| Compound | Method | Remark | Migration barrier of the Te interstitial or interstitialcy (along [1-10]) [eV] | Migration barrier of the Te interstitial or interstitialcy (along [11-4]) [eV] |
|---|---|---|---|---|
| diffusion of Te along the Σ9 (221)[1-10] symmetric tilt grain boundary of fcc Ag | r²SCAN | this method missed its lab check; may depend on the cell's width | 0.45 | 0.58 |